Within PBEsol+DMFT, FeCuO3 in R-3 (remark: not the ground state) is found to have a maximum long-time d-shell magnetic moment in the paramagnetic phase of 1.996 μB and a max. instantaneous d moment of 2.321 μB.
RuCo2Ni2Al5 in P4mm was studied in PBEsol+DMFT, where its maximum long-time d-shell magnetic moment in the paramagnetic phase equals 0.272 μB, its max. instantaneous d moment equals 1.354 μB and its ratio of the quasiparticle effective mass to the band mass equals 1.379.
W substituting for Mo in MoCoGa in F-43m (1 in 8) was studied in PBEsol+DMFT, where its maximum long-time d-shell magnetic moment in the paramagnetic phase equals 0.057 μB and its max. instantaneous d moment equals 1.783 μB.
Zn substituting for Fe in SrFe2P4 in I4/mmm (1 in 8) was studied in PBEsol+DMFT, where its maximum long-time d-shell magnetic moment in the paramagnetic phase equals 0.570 μB and its max. instantaneous d moment equals 1.730 μB.